Calculated properties

compound & symmetry & theory & mean Al–neighbor distance (8 nearest neighbors) [Å] \\
\hline
Ag2CuAlSn & Fmm2 & rVV10 & 2.896 \\